Calculated properties

Calculations on Ti₂NaSbO₆ in R3 with r²SCAN yield a net moment of 0.00 μB/atom.

With HSE06, we obtain for In₇TlS₈ in R3m a theoretical band gap of 1.44 eV.

Calculations on Cu2BeSiSe4 in I-42m (temperature: 300) with r²SCAN yield a lattice thermal conductivity in its best direction at 300 K by the Boltzmann equation in r2SCAN of 8.72 W/(m K), a mean lattice thermal conductivity with one isotope of each element at 300 K by the Boltzmann equation in r2SCAN of 8.15 W/(m K), a share of the heat-carrying phonons' scattering that is by four-phonon collisions at 300 K by the Boltzmann equation in r2SCAN of 12.5 %, a free path beyond which half of the heat is carried at 300 K by the Boltzmann equation in r2SCAN of 102.4 nm, a lattice thermal conductivity along a at 300 K by the Boltzmann equation in r2SCAN of 8.72 W/(m K) and a lattice thermal conductivity along b at 300 K by the Boltzmann equation in r2SCAN of 8.72 W/(m K).

Calculations on Ni₂CoSi₆ in P-3m1 (spin-orbit: if heavy) with r²SCAN yield a resistivity at 300 K of a square wire 8 nm wide in r2SCAN, with any correction for spin-orbit coupling of 28.3 μΩ cm.

With r²SCAN, we obtain for silicon sesquioxide (Si₂O₃) in P6₃22 a theoretical least direct gap of 5.10 eV.

With r²SCAN with the gap of HSE06, with independent particles, we obtain for Y₂BaS₄ in Pnma a film's extinction coefficient k at 193 nm of 1.28 and a film's refractive index n at 193 nm of 2.60.

With r²SCAN+rVV10, we obtain for SnAl₄GeSb₄ in R3m a net moment of 0.00 μB/atom.

With Boltzmann equation in the hybrid HSE06, with Ga's mass set to 27, we obtain for monoclinic GaAlO3 in C2/m (temperature: 300, grain: 20, mass of: Ga, mass: 27.0) a share of the lattice thermal conductivity that is tunnelling between modes at 300 K by the Boltzmann equation in HSE06, with one element's mass changed of 1.48 %, a share of the heat-carrying phonons' scattering that is by four-phonon collisions at 300 K by the Boltzmann equation in HSE06, with one element's mass changed of 3.7 %, a free path beyond which half of the heat is carried at 300 K by the Boltzmann equation in HSE06, with one element's mass changed of 48.5 nm, a lattice thermal conductivity along a at 300 K by the Boltzmann equation in HSE06, with one element's mass changed of 23.76 W/(m K), a lattice thermal conductivity along b at 300 K by the Boltzmann equation in HSE06, with one element's mass changed of 37.58 W/(m K) and a lattice thermal conductivity along c at 300 K by the Boltzmann equation in HSE06, with one element's mass changed of 27.10 W/(m K).

With HSEsol, we obtain for HgGe₅Si₂SbAs in Imm2 a theoretical band gap of 0.00 eV.

Calculations on Cu₂Nb₃Hf₂ in Cmmm with r²SCAN yield a bulk modulus of 148 GPa.

Calculations on NiGeO₃ in C2/m (temperature: 300) with Boltzmann equation in PET-OMat, on a structure that the potential relaxed and DFT didn't yield a mean lattice thermal conductivity at 300 K by the Boltzmann equation in a learned potential of 17.86 W/(m K), a lattice thermal conductivity in its best direction at 300 K by the Boltzmann equation in a learned potential of 26.29 W/(m K), a lattice thermal conductivity in its worst direction at 300 K by the Boltzmann equation in a learned potential of 9.41 W/(m K), a ratio of the best direction's lattice thermal conductivity to the worst's at 300 K by the Boltzmann equation in a learned potential of 2.79, a mean lattice thermal conductivity with one isotope of each element at 300 K by the Boltzmann equation in a learned potential of 18.35 W/(m K) and a mean width of the phonons, as a share of their frequency, at 300 K by the Boltzmann equation in a learned potential of 1.27 %.

Calculations on GaZn₂AgSe₄ in I-42m with a fit to the RPA's screening (on r²SCAN's bands) yield an inverse range of the screening of 1.21 Å⁻¹.